DFT results

r²SCAN run on TiSi2 (Fddd), H bound to the Si vacancy, hydrogen with 1 Si and 2 Ti in its coordination shell finished: closest H-Si contact = 1.87 Å, closest H-Ti contact = 1.88 Å, distance from H to the nearest ideal Si lattice site (vacant) = 1.22 Å